Calculated properties

Compound; Case; Method; Wiberg bond index of the Hf–N bond to the leaving group; IAO-derived charge of the hafnium center [e]; IAO charge q(N) of the leaving atom [e]
the second intermediate in the aqueous cleavage of the Hf-N bond of HfF3-NH2 (a cluster model of the oxidised surface of a nitride of Hf) by H2O2 (keeping its O-O bond); "3 further explicit waters, etchant at 1 mol/L, a path on which the metal first binds the new group; at this point: with the bond whole and a new group other than water on the metal"; ωB97M-V/SMD//B3LYP-D4; 0.36; 1.80; -0.79